TM gives Ti substituting for Al (next to 6 Al and 6 Co) in Co2Al5 in P63/mmc (1 in 20) (remark: doubtful: it includes the strain energy of another functional's geometry) a ΔE_sub of 0.31 eV.

MS-PBEl gives Bi substituting for Si (9-fold site) in Ta5Si3 in Fmmm (1 in 12) (remark: doubtful: it includes the strain energy of another functional's geometry) a ΔE_sub of 4.77 eV.

PBEsol gives a manganese atom occupying a palladium lattice site (Mn_{Pd}) (next to 8 Pd and 3 Te) in GaPd₈Te₂ in No. 2 (1 of 24 replaced) a ΔE_sub of 0.51 eV.

r²SCAN+SOC predicts that Zn substituting for Ga in Sc10Ga3As3 in P-62m (1 in 6) (remark: doubtful: it includes the strain energy of another functional's geometry) has a ΔE_sub of 1.12 eV.

PET-OMat-S (machine-learned potential) gives a vanadium atom occupying a titanium lattice site (next to 4 Co, 4 Ru and 6 Ti) in CoCuRuTi₃ in No. 99 (1 of 12 replaced) a ΔE_sub of 0.85 eV.

r²SCAN+SOC gives Sb substituting for Sn (8-fold site) in Rh5Sn3 in Cmmm (1 in 12) (remark: doubtful: it includes the strain energy of another functional's geometry) a ΔE_sub of 0.10 eV.

r2SCAN gives a germanium atom occupying an aluminum lattice site (Ge_{Al}) (site 2 of 2) in Al₂B₃N₆Sc in No. 8 (1 of 6 replaced) a ΔE_sub of 4.47 eV.

MACE-MPA-0 (machine-learned potential) predicts that an arsenic atom occupying a nitrogen lattice site (As_{N}) (4-fold site) in N₅Ta₄ in No. 87 (1 of 20 replaced) has a ΔE_sub of 2.65 eV.

r2SCAN predicts that a platinum atom occupying a germanium lattice site (Pt_{Ge}) (6-fold site) in germanium nitride (Ge₃N₄) in No. 141 (1 of 12 replaced) has a ΔE_sub of 1.44 eV.

r²SCAN+D3(BJ)-ATM predicts that Hg substituting for In (site 2 of 2) in In3AlSb4 in I-42m (1 in 12) has a ΔE_sub of 1.03 eV.

LDA gives a platinum atom occupying a gold lattice site (Pt_{Au}) (site 2 of 3) in Au₆Si in No. 123 (1 of 24 replaced) (remark: doubtful: it includes the strain energy of another functional's geometry) a ΔE_sub of 0.30 eV.

HSE06+D3(BJ) predicts that a chlorine atom occupying a selenium lattice site (Cl_{Se}) (site 6 of 7) in Ge₂SSe₇Sn₂ in No. 1 (1 of 14 replaced) has a ΔE_sub of -0.68 eV.